Simulation summary

Bi3TiBa (10-10) (space group No. 194) (13.0 Å film) was studied in HSE, where its computed E_gap equals 0.00 eV.
Within HSE, the (010) surface of Sr2ZrO4 (space group Pbam) (15.3 Å film) is found to have a computed E_gap of 4.16 eV.
Sn3Cu2Au (10-10) (space group No. 164) (3.6 Å film) was studied in HSE12s, where its computed E_gap equals 0.00 eV.
ordered Mg0.25Hg0.75Se0.25Te0.75 (11-20) (space group No. 160) (11.3 Å film) was studied in HISS, where its computed E_gap equals 1.56 eV.